Task: estimate the rev-vdW-DF2 result for GeBi4Te7 [P-3m1] (-0.5% uniaxial strain along [0001]).
Answer: ⟨ε⊥⟩ 0.128 %

Q: What does PBE give for Al3GaS6 [R3] (+1.5% uniaxial strain along [0001])?
A: The ⟨ε⊥⟩ is -0.309 %.

Q: What does r2SCAN give for tetragonal BaMnSb₂ [I4/mmm, no. 139] (-0.75% uniaxial strain along [110])?
A: The ⟨ε⊥⟩ is 0.216 %.

Q: What does r2SCAN give for LiLaV2O7 [I-4m2] (+2% uniaxial strain along [110])?
A: The ⟨ε⊥⟩ is -0.908 %.

Task: estimate the PBEsol result for rhombohedral GdGa₂AlO₆ [R3, no. 146] (+0.75% uniaxial strain along [0001]).
Answer: ⟨ε⊥⟩ -0.149 %

Q: What does PBE give for trigonal CoNiCu [P3m1, no. 156] (-2.4% uniaxial strain along [11-20])?
A: The ⟨ε⊥⟩ is 0.715 %.

Task: estimate the PBEsol result for TaWMo2N4 [P3m1] (-1% uniaxial strain along [0001]).
Answer: ⟨ε⊥⟩ 0.249 %

Task: estimate the PBE result for α-diplatinum silicide (+0.5% uniaxial strain along [001]).
Answer: ⟨ε⊥⟩ -0.150 %

Q: What does PBE give for tetragonal RhCuAl₄ [I422, no. 97] (-2% uniaxial strain along [110])?
A: The ⟨ε⊥⟩ is 0.670 %.

Task: estimate the PBE+D3(BJ) result for trigonal palladium thiophosphate (Pd₃P₂S₈) [P3̄m1, no. 164] (-3% uniaxial strain along [1-100]).
Answer: ⟨ε⊥⟩ 0.962 %

Task: estimate the PBEsol result for hexagonal mercury sulfide (HgS) [P6₃mc, no. 186] (-2% uniaxial strain along [11-20]).
Answer: ⟨ε⊥⟩ 0.743 %

Q: What does PBEsol give for Cd2AsCl [P3m1] (+1% uniaxial strain along [0001])?
A: The ⟨ε⊥⟩ is -0.163 %.

Task: estimate the PBE+D3(BJ) result for NbMoS4 [P-6m2] (-0.5% uniaxial strain along [11-20]).
Answer: ⟨ε⊥⟩ 0.092 %

Q: What does PBE give for alpha-gallium phosphate (-1% uniaxial strain along [11-20])?
A: The ⟨ε⊥⟩ is 0.212 %.

Task: estimate the PBEsol result for V2Co3Cu3 [C2/m] (-4.5% uniaxial strain along [001]) (remark: doubtful).
Answer: ⟨ε⊥⟩ 1.841 %

Q: What does PBEsol give for hexagonal HfTi₃AlN₃ [P6̄m2, no. 187] (-1% uniaxial strain along [11-20])?
A: The ⟨ε⊥⟩ is 0.223 %.

Q: What does r2SCAN give for rhombohedral HfNbCN [R3m, no. 160] (-1.5% uniaxial strain along [1-100])?
A: The ⟨ε⊥⟩ is 0.382 %.

Task: estimate the PBEsol result for trigonal CdZnS₂ [P3m1, no. 156] (+2% uniaxial strain along [0001]).
Answer: ⟨ε⊥⟩ -0.613 %

Task: estimate the PBE+D3(BJ) result for trigonal TaWSe₄ [P3̄m1, no. 164] (-0.8% uniaxial strain along [1-100]).
Answer: ⟨ε⊥⟩ 0.141 %

Task: estimate the PBE result for trigonal MnRuCo₂Pb₂ [P3̄m1, no. 164] (+1.5% uniaxial strain along [1-100]).
Answer: ⟨ε⊥⟩ -0.557 %

Task: estimate the PBEsol result for trigonal In₂GaP₃ [P3m1, no. 156] (+0.75% uniaxial strain along [0001]).
Answer: ⟨ε⊥⟩ -0.172 %

Q: What does PBEsol give for tetragonal Ba₂ZrTiO₆ [P4/mmm, no. 123] (+1% uniaxial strain along [110])?
A: The ⟨ε⊥⟩ is -0.228 %.

Task: estimate the rVV10 result for trigonal chromium diselenide (CrSe₂) [P3̄m1, no. 164] (+1% uniaxial strain along [11-20]).
Answer: ⟨ε⊥⟩ -0.308 %

Q: What does rev-vdW-DF2 give for hexagonal TaWSe₂Te₂ [P6̄m2, no. 187] (-2% uniaxial strain along [1-100])?
A: The ⟨ε⊥⟩ is 0.453 %.

Q: What does PBEsol give for rhombohedral Ni₃Fe [R3̄m, no. 166] (-1.2% uniaxial strain along [0001])?
A: The ⟨ε⊥⟩ is 0.266 %.

Task: estimate the PBE result for hexagonal ScFeGe [P6̄2m, no. 189] (-0.8% uniaxial strain along [0001]).
Answer: ⟨ε⊥⟩ 0.243 %

Task: estimate the r2SCAN result for rhombohedral In₂NAs [R3m, no. 160] (+2% uniaxial strain along [0001]).
Answer: ⟨ε⊥⟩ -0.551 %

Q: What does PBE give for MnZn5O6 [P3m1] (+1.5% uniaxial strain along [11-20])?
A: The ⟨ε⊥⟩ is -0.546 %.

Task: estimate the PBE+D3(BJ) result for trigonal titanium disulfide (TiS₂) [P3̄m1, no. 164] (+0.75% uniaxial strain along [11-20]).
Answer: ⟨ε⊥⟩ -0.134 %

Task: estimate the r2SCAN result for tetragonal TiTaNbC₃ [I4mm, no. 107] (-0.5% uniaxial strain along [110]).
Answer: ⟨ε⊥⟩ 0.080 %

Q: What does PBEsol give for tetragonal Zn₅S₂Se₂Te [I4̄m2, no. 119] (+2% uniaxial strain along [001])?
A: The ⟨ε⊥⟩ is -0.716 %.

Q: What does PBE give for δ′-NbN [P63/mmc] (+2% uniaxial strain along [0001])?
A: The ⟨ε⊥⟩ is -0.395 %.